Simulation summary

Crystal	Case	Theory	Remark	0 K thermochemical threshold energy [eV]
gas-phase ion-pair formation e⁻ + Ru(CO)3(thf) → Ru(CO)3⁻ + THF⁺ + e⁻	thf: tetrahydrofuran	r²SCAN-D4//ωB97X-D3(BJ)	not checked against measurements	8.25
FeBr(CO)4 + Br⁺ + 2e⁻ channel in the electron ionization of gas-phase FeBr2(CO)4	-	PBE0-D3(BJ)//ωB97X-D3(BJ)	not checked against measurements; the double hybrid and the other functionals disagree	13.74
the gas-phase dissociative ionization e⁻ + CF3OCF=CF2 → CF2OCFCF2 + F⁺ + 2 e⁻	parent molecule: perfluoro(methyl vinyl ether)	PBE0-D3(BJ)//ωB97X-D3(BJ)	-	22.72
gas-phase DEA channel CH2FCHF + e⁻ → CH2F⁻ + CHF	parent molecule: 1,2-difluoroethyl radical	CCSD(T)//ωB97X-D3(BJ)	not checked against measurements	3.50